Ir (R-3m, #166) | HISS | density of states within about 0.2 eV of the Fermi level: 0.713 states/eV per atom | mean Fermi velocity: 7.213 10⁵ m/s
AgGaOS(110) surface (P21/c, #14), 9.2 Å thick layer | vdW-DF2 (remark: doubtful: it includes the strain energy of another functional's geometry) | surface energy: 0.34 J/m²